First-principles data

- a-Ga2O3, O atom (bonded to 3 Ga; 2.90 Å from the defect) at an O vacancy holding one H (charge -1; as H on metal; the missing O was bonded to 3 Ga; nearest metals Ga at 1.7 Å, Ga at 1.9 Å, Ga at 2.1 Å, Ga at 3.1 Å and Ga at 3.3 Å): HSE06 on r2SCAN geometries (remark: such values missed their lab check; a learned potential made the glass; metals trap two of the electrons; includes a lasting rearrangement of the glass) C_Q(¹⁷O) 5.11 MHz
- added sulfur atom in amorphous WSi2, mean over cells, without zero-point energy: RPBE on rescaled r2SCAN geometries (remark: not checked against measurements; a most stable site has a host atom moved to another place, and a lower one may have been missed; a learned potential made the glass) lowest site solution energy per atom referenced to gaseous S2 in its triplet state -0.43 eV
- clean monoclinic ZrO2(001) surface, Si atom (in C3H9Si; bonded to 3 C, and to O of the surface) of reacted SiMe3Cl (split into C3H9Si (on O) and Cl (on Zr)), coverage 0.93 per nm²: r2SCAN ΔSCF on r2SCAN+rVV10 geometries (remark: its lab check passed, but had no case like this; the surface is metastable, as it has a lower form; other products may be lower) EB(Si 2p3/2) (adsorbate-free surface E_vac = 0, calibrated to one experimental line) 106.03 eV
- ZrHBr3* → ZrBr3* + H* step on Al-terminated D0₂₃-ZrAl3(110): optB88-vdW//rev-vdW-DF2 (remark: this method puts whole depositions too far uphill) ΔEr (each adsorbed species calculated separately) 0.54 eV
- P(CH3)2(ads) → PCH3(ads) + CH3(ads) on Al/Cu-terminated θ CuAl2(101): rev-vdW-DF2 (remark: not checked against measurements) ΔEr (each adsorbed species calculated separately) 0.09 eV
- In-Ga-Zn oxide (amorphous, 1:3:6 metal atomic ratio), O atom (bonded to 2 Ga and 1 Zn; 2.41 Å from the defect) at interstitial H (charge -1; as H on metal; nearest metals Zn at 1.7 Å, Ga at 1.9 Å, Zn at 2.1 Å, Ga at 2.4 Å and Zn at 2.9 Å): HSE06 on r2SCAN geometries (remark: such values missed their lab check; a learned potential made the glass; usually not the lowest form at this charge) C_Q(¹⁷O) 5.54 MHz
- cleavage by aqueous HF of the Sn–N bond in a Sn(OH)3-NHSn(OH)3 cluster modeling the oxidized surface of tin nitride, 3 further explicit waters, etchant at 1 mol/L, a path on which the metal first binds the new group: r2SCAN-D4/SMD//B3LYP-D4 (remark: this method missed its lab check; includes the metal's uptake of water; the metal may hold too few waters; forms with a further bridge, which can be much lower, were left out) relative Gibbs energy ΔG of the intermediate (bond uncleaved, incoming non-water group bound to the metal, 25 °C, separated reactants as zero) -149.7 kJ/mol, ΔG‡ of the second TS (Sn–N scission with H transfer, 25 °C) measured from the separated reactants -78.6 kJ/mol, relative Gibbs energy of the post-reaction complex (25 °C, separated reactants as zero) -156.1 kJ/mol
- GaN, Ge–Fe complex (GeGa–FeGa), charge +1, spin 5/2, about Cs symmetry, nucleus: Ga with 4 N at 1.95 Å, 3.19 Å from the atom with the most spin: HSE06 hybrid DFT (remark: the isotropic part lacks core polarization) ⁶⁹Ga isotropic hyperfine coupling 5.27 MHz, axial hyperfine coupling constant b of ⁶⁹Ga (with A∥ = a + 2b) 1.14 MHz